First-principles data

Rb<sub>2</sub>Re<sub>3</sub>N<sub>6</sub>H (P6<sub>3</sub>/mcm, no. 193) was studied in r2SCAN+rVV10, where its density equals 8.86 g/cm³, its cohesive energy equals 4.81 eV/atom and its states at Fermi level equals 0.057 per eV per atom.